SevenNet-l3i5+D3(BJ) (machine-learned potential) run on ordered Hf0.8Zr0.2Se2 in P-3m1, trigonal, -1.6% biaxial strain in the (0001) plane finished: E(ε) − E(0) = 4.722 meV per atom, average in-plane normal stress (+ tensile, − compressive) = -1.965 GPa
PBE run on Sb2Se2Te, atomically thin sheet, +3% biaxial strain in its plane finished: E(ε) − E(0) = 12.48 meV per atom, mean normal membrane stress (tension positive) = 2.263 N/m
PET-OMat-S (machine-learned potential) run on rutile VO2 in P42/mnm, -2% uniaxial strain along [100] finished: E(ε) − E(0) = 2.225 meV per atom, tension-positive uniaxial stress = -3.468 GPa
SevenNet-l3i5 (machine-learned potential) run on La2ZnTi3O10 in I-4m2, tetragonal, +1% biaxial strain in the (001) plane, other dimensions held finished: E(ε) − E(0) = 2.833 meV per atom, average in-plane normal stress (+ tensile, − compressive) = 3.501 GPa
PBEsol run on KCaCO3F in P-6m2, -3.6% biaxial strain in the (0001) plane finished: E(ε) − E(0) = 17.87 meV per atom, average in-plane normal stress (+ tensile, − compressive) = -5.750 GPa
HSEsol run on Pt3S4Se2 in P-3m1, trigonal, +3% biaxial strain in the (0001) plane, other dimensions held (remark: doubtful: it includes the strain energy of another functional's geometry) finished: E(ε) − E(0) = 76.89 meV per atom
PW91 run on ordered Sc0.5In0.5N in P4/mmm, tetragonal, -3% uniaxial strain along [110] finished: E(ε) − E(0) = 9.379 meV per atom, tension-positive uniaxial stress = -8.369 GPa
PBEsol run on Sn2Si7C in P1, triclinic, +2.4% biaxial strain in the (001) plane, other dimensions held (remark: doubtful: it relaxed to a cell whose proportions differ from the given one's by over 8%) finished: E(ε) − E(0) = 13.03 meV per atom, average in-plane normal stress (+ tensile, − compressive) = 4.221 GPa